DFT results

r²SCAN+D3(BJ) predicts that Se$_{3}$S$_{2}$ (Cc) has a hole mass (harmonic mean over directions) of 1.429 m_e.
PBEsol+D3 gives C4H16B5NO11 (P1) (+1.5% biaxial strain in the (001) plane, other dimensions held) a theoretical band gap of 5.78 eV.
SCAN gives LiAlSnPbO$_{6}$ (R3) (remark: doubtful: it includes the strain energy of another functional's geometry) an energy of formation of -2.04 eV/atom.
BEEF-vdW predicts that Ca$_{2}$PdIrIn (Pmmn) (Pmmn order with 0% unlike pairs) (remark: doubtful: the average over energy may be far from the value at the Fermi level itself, and can even change the other way) has a density of states within about 0.4 eV of the Fermi level of 0.481 states/eV per atom.
r2SCAN gives PdCo3Au3In5 (P3m1) a density of 10.36 g/cm³, a mean distance to the nearest neighbour of 2.695 Å, a lattice constant a of 5.341 Å, a lattice constant c of 9.398 Å and a mean distance from the Co site to its 10 nearest neighbours of 2.678 Å.
HSE06 predicts that PdS$_{2}$I$_{6}$ (P$\bar{1}$) has a theoretical band gap of 1.47 eV.
HSE03 predicts that Ba$_{4}$Sn$_{3}$Ge$_{9}$ (Cm) (-1.6% uniaxial strain along [001]) has a density of states within about 0.4 eV of the Fermi level of 0.366 states/eV per atom.
PET-OMat-S (machine-learned potential) gives TaNi$_{3}$Ge$_{2}$ (P6$_{3}$/mmc) an energy of formation of -0.31 eV/atom.
r²SCAN+rVV10 predicts that Ti$_{2}$ZnBr$_{4}$ (C2/m) (remark: doubtful: the gap is so narrow that the bands may be inverted) has a mean electron mass of 1.35 m_e.
PBEsol gives CuC2N3 (Pnma) (+2% biaxial strain in the (001) plane) a volume of 14.3 Å³/atom.
HSE06+D3(BJ) predicts that C$_{4}$H$_{12}$F$_{4}$O$_{2}$Se$_{2}$Sn$_{2}$ (P$\bar{1}$) (at 1.5 GPa) has a theoretical band gap of 4.66 eV.
TASK predicts that monofluorosilane (SiH$_{3}$F) (P2$_{1}$/c) (+1.5% shear strain between [001] and [010]) has a theoretical band gap of 8.74 eV.
LDA predicts that CsHg2AlTe4 (I222) (remark: doubtful: it includes the strain energy of another functional's geometry) has an energy of formation of -0.39 eV/atom.
MS-B86bl predicts that In$_{4}$Sn$_{4}$Bi$_{3}$Sb (P$\bar{4}$3m) has a theoretical band gap of 0.00 eV.
HSE06 gives CdSiN$_{2}$ (I$\bar{4}$2d) (+2.4% biaxial strain in the (001) plane, other dimensions held) a mean electron mass of 0.31 m_e.
PET-OMat-S (machine-learned potential) predicts that Hf$_{3}$Zr$_{3}$VBi$_{2}$ (P$\bar{6}$2m) has an energy of formation of -0.20 eV/atom.